Computed values

Mn₂SeSO₈ (No. 38) / DFT (LDA) / magnetic moment 0.83 Bohr magnetons per atom
Hf₅Co₄Pd (No. 123) / DFT-HSE06 / magnetic moment 0.38 Bohr magnetons per atom
VPtSe₃Te (No. 6) / HSE06+D3(BJ) / computed energy gap 0.00 eV
Ti₄IrCu (No. 123), (110) slab, 8.5 Å film / DFT (LDA) / work function φ 3.78 eV
In4Al3GaS6Se2, sheet / DFT-r2SCAN / ΔE_mix vs. isostructural 2D In₂Ga₂S₃Se and 2D In₂Al₂S₃Se 5.445 meV per atom
tetragonal zirconium(IV) oxide, Ga_Zr, 1 in 8 / B1WC / computed maximum gap around the Fermi energy 4.901 eV / computed HOMO-LUMO gap 0.000 eV / M_tot per cell 1 Bohr magnetons / maximum site-projected spin moment 0.122 Bohr magnetons; vs measured: undoped ZrO2 (tetragonal, P42/nmc): band gap 5.8 eV
ZrTiSi₂O₈ (No. 8), Nb_Ti, 1 in 4 / DFT-r2SCAN / substitutional energy 1.97 eV
iridium (Ir) (No. 139), Sc_Ir, 1 in 36 / r²SCAN-L / near-Fermi-level density of states (DOS, window half-width ≈ 0.4 eV) 0.954 states/eV per atom
Pt₇Ge (No. 225) / DFT-HSE06 / near-Fermi-level density of states (DOS, window half-width ≈ 0.4 eV) 0.741 states/eV per atom
Ca4MgTe4S (Immm) / SevenNet-0 (machine-learned potential) / formation energy per atom -1.55 eV/atom
Li₅AlS₄ (No. 11), Ge_Al, 1 in 4 / DFT-PBEsol / substitutional energy 3.03 eV
Ag₈Sn (No. 139) / MS-B86bl / V/N 17.8 Å³/atom